Computed values

PBE+U run on Cr2OF5 (space group C2) finished: lattice constant a = 8.785 Å, lattice constant b = 5.027 Å, lattice constant c = 9.408 Å, β of the conventional cell = 108.9 °